Simulation summary

| Formula | Symmetry | Case | Functional | Remark | Result |
|---|---|---|---|---|---|
| Sb | P6_3/mmc | - | LDA (VWN) | - | density of states N(E) averaged over approximately E_F ± 0.2 eV 0.695 states/eV per atom; mean Fermi velocity ⟨v_F⟩ 10.62 10⁵ m/s |
| Ta2Ge | P-3m1 | - | r²SCAN | - | density of states N(E) averaged over approximately E_F ± 0.2 eV 0.388 states/eV per atom; mean Fermi velocity ⟨v_F⟩ 3.895 10⁵ m/s |
| AlBAs2 | P-6m2 | - | TPSS | doubtful | density of states N(E) averaged over approximately E_F ± 0.2 eV 0.048 states/eV per atom |
| NaTl-type LiGa | - | in the unit cell of LiAl | WC | - | density of states N(E) averaged over approximately E_F ± 0.2 eV 0.188 states/eV per atom; mean Fermi velocity ⟨v_F⟩ 5.994 10⁵ m/s |
| Mg2SbS2 | P6_3/mmc | - | r²SCAN+D4 | doubtful | density of states N(E) averaged over approximately E_F ± 0.2 eV 0.855 states/eV per atom |
| BaBiS2Br | I4mm | - | PBEsol | - | density of states N(E) averaged over approximately E_F ± 0.2 eV 0.231 states/eV per atom |
| Sn2CGe | P3m1 | - | PBE | - | density of states N(E) averaged over approximately E_F ± 0.2 eV 0.225 states/eV per atom |
| ThAu | Cmcm | - | rVV10+SOC | - | density of states N(E) averaged over approximately E_F ± 0.2 eV 1.087 states/eV per atom; mean Fermi velocity ⟨v_F⟩ 2.949 10⁵ m/s |